Ga7AlP8 in Cm, #8 by HSE → computed widest band gap in the vicinity of the Fermi level 1.409 eV, computed energy separation between the highest filled and lowest empty states 1.409 eV
NaAuPbTe2 in P-1, #2 by r²SCAN → computed widest band gap in the vicinity of the Fermi level 1.289 eV, computed energy separation between the highest filled and lowest empty states 1.289 eV
PbGeTeO6 in P312, #149, vanadium at the Te position, 1 in 6 by SCAN+rVV10 → computed widest band gap in the vicinity of the Fermi level 1.636 eV, computed energy separation between the highest filled and lowest empty states 0.000 eV
VAl2Cl8 in C2/c, #15, neutral Al vacancy, 44-atom cell by BEEF-vdW (remark: doubtful) → computed widest band gap in the vicinity of the Fermi level 0.708 eV
InAl4P4As in R3m, #160 by HSE → computed widest band gap in the vicinity of the Fermi level 1.926 eV, computed energy separation between the highest filled and lowest empty states 1.926 eV
InSiTe3 in P-31m by rev-vdW-DF2 → computed widest band gap in the vicinity of the Fermi level 0.214 eV, computed energy separation between the highest filled and lowest empty states 0.214 eV
BaGe3Se4 in Pm, #6, Te at the Se position (site 4 of 4), 1 in 16 by B3PW91 (remark: doubtful: the cells may differ in a second way, such as a distortion that only some of them made, so their differences needn't come from the stated change) → computed widest band gap in the vicinity of the Fermi level 1.528 eV, computed energy separation between the highest filled and lowest empty states 1.528 eV
InGaAl4Sb6 in P1, Sn substituting for Al (site 3 of 4), 1 in 8 by HSE → computed widest band gap in the vicinity of the Fermi level 0.491 eV, computed energy separation between the highest filled and lowest empty states 0.000 eV
selenium in P3121, #152, substitutional Be dopant, 3.7% Be by r2SCAN+D3(BJ) (remark: doubtful) → computed widest band gap in the vicinity of the Fermi level 1.158 eV, computed energy separation between the highest filled and lowest empty states 1.158 eV [lab value: undoped Se (gray, helical chains, P3121): band gap 1.84 eV]
Mg2CdSe3 in Cc, #9, As at the Se position (site 3 of 3), 5.56% As by PBE0-1/3 (remark: doubtful) → computed widest band gap in the vicinity of the Fermi level 2.247 eV
Hf2Zr2S3Se5 in P1, neutral S vacancy (site 2 of 3), 48-atom cell by optB88-vdW (remark: doubtful: the moment doesn't fit the electron count, so bands are partly filled on this k-mesh) → computed widest band gap in the vicinity of the Fermi level 0.249 eV, computed energy separation between the highest filled and lowest empty states 0.000 eV
Ga8PAs5Sb2 in Pmm2, #25, Bi at the As position (site 2 of 3), 1 in 10 by HSE → computed widest band gap in the vicinity of the Fermi level 0.784 eV, computed energy separation between the highest filled and lowest empty states 0.784 eV